DFT results

According to r²SCAN+rVV10//rev-vdW-DF2, the elementary step CH3C(CH2)C(C)CH2* + * → CH2C(C)C(CH2)CH2* + H* on Ru(10-15) (remark: the same calculation in rev-vdW-DF2 missed its lab check) has an activation barrier from the adsorbed reactant of 0.72 eV. At the optB88-vdW//rev-vdW-DF2 level, the reaction CH3C(CH2)NC(CH3)NC(CH2)CH2* → CH3C(CH)NC(CH3)NC(CH2)CH2* + H* on Cu(111) (remark: the same calculation in rev-vdW-DF2 missed its lab check) shows an activation barrier from the adsorbed reactant of 1.25 eV. According to r²SCAN+rVV10//rev-vdW-DF2, the reaction Mo(NH3)I* → Mo(NH3)* + I* on Mo/N-terminated β-Mo2N(001) (remark: the same calculation in rev-vdW-DF2 missed its lab check) has an activation barrier from the adsorbed reactant of 0.01 eV. According to RPBE//rev-vdW-DF2, the formation of RhCl(CO)* and CO* from RhCl(CO)2* on the (111) facet of Rh already carrying 7.9 CO* per nm² (1.01 nm² cell) (remark: an adsorbed state may be short-lived) has an activation barrier from the adsorbed reactant of 0.36 eV. According to optB88-vdW//rev-vdW-DF2, SiH2N(CH3)2(ads) → SiHN(CH3)2(ads) + H(ads) on Si-terminated PtSi(011) (axes b < a < c) (remark: the same calculation in rev-vdW-DF2 missed its lab check) has an activation barrier from the adsorbed reactant of 1.02 eV. At the r²SCAN+rVV10//rev-vdW-DF2 level, the reaction Ru(acac)2(CO)2* → Ru(acac)2(CO)* + CO* on Al-terminated RuAl(100) precovered with 1.9 acac per nm² (1.61 nm² cell, acac: acetylacetonate) (remark: the same calculation in rev-vdW-DF2 missed its lab check on clean surfaces' barriers; the barrier may be too high, as the path starts above the reactants' lowest state; the saddle has no imaginary mode on a rigid slab) shows an activation barrier from the adsorbed reactant of 1.50 eV. According to r²SCAN+rVV10//rev-vdW-DF2, the elementary step SiFCH3* + * → SiCH3* + F* on Mo(110) (remark: the same calculation in rev-vdW-DF2 missed its lab check) has an activation barrier from the adsorbed reactant of 0.20 eV. At the rev-vdW-DF2 level, the surface reaction CH3CH(CH3)NH_ads → CH3CH(CH3)N_ads + H_ads on NiSi(111), Ni/Si termination (remark: this method missed its lab check) shows an activation barrier from the adsorbed reactant of 0.72 eV. At the optB88-vdW//rev-vdW-DF2 level, the dissociation of adsorbed AlH into adsorbed Al and H on W(110) (remark: the same calculation in rev-vdW-DF2 missed its lab check) shows an activation barrier from the adsorbed reactant of 0.06 eV. At the RPBE//rev-vdW-DF2 level, the reaction CCHCHCHC* → CCHCHCC* + H* on Ir(211) shows an activation barrier from the adsorbed reactant of 0.91 eV. According to rev-vdW-DF2, H transfer to the surface (Si2H6* → SiH3SiH2* + H*) on the Si-terminated (112) slab of tetragonal MoSi2 with a preadsorbed O layer of 7.3 atoms nm⁻² (1.24 nm² cell) (remark: this method missed its lab check on clean surfaces' barriers; the surface itself rearranges; the layer rearranges into a lower form than its reference; the layer has a lower arrangement that the search missed; counts from the reactant's rearranged layer; may include a further rebuilding of the surface; a lower path may have been missed) has an activation barrier from the adsorbed reactant of 0.41 eV and a reverse activation barrier from the separately adsorbed products of 1.21 eV. According to rev-vdW-DF2, CH3CH2NHCH3* ⟶ CH3CHNHCH3* + H* at the Ni-terminated (100) facet of δ-phase Ni2Si (lattice constants b < a < c) (remark: this method missed its lab check) has an activation barrier from the adsorbed reactant of 1.09 eV and an energy of the transition state relative to the gas-phase reactant of -0.47 eV. According to optB88-vdW//rev-vdW-DF2, the reaction CH3F* → CH3* + F* on Al/Rh-terminated RhAl(110) (remark: the same calculation in rev-vdW-DF2 missed its lab check) has an activation barrier from the adsorbed reactant of 0.72 eV and an energy of the transition state relative to the gas-phase reactant of 0.41 eV. At the rev-vdW-DF2 level, surface decomposition of SiHCl* to SiCl* + H* on the Si termination of TiSi2(111) in the C54 phase (remark: this method missed its lab check) shows an activation barrier from the adsorbed reactant of 0.51 eV. According to RPBE//rev-vdW-DF2, cleavage of hydrogen from surface-bound CH3C(CH3)NCCH3, with CH3C(CH2)NCCH3 and H both staying adsorbed, on CoSi2(111) terminated by silicon has an activation barrier from the adsorbed reactant of 1.00 eV. According to r²SCAN+rVV10//rev-vdW-DF2, the reaction C6H6* → CHCHCHCHCHCH* on Co(0001) (remark: the same calculation in rev-vdW-DF2 missed its lab check) has an activation barrier from the adsorbed reactant of 1.00 eV and an energy of the transition state relative to the gas-phase reactant of -0.61 eV.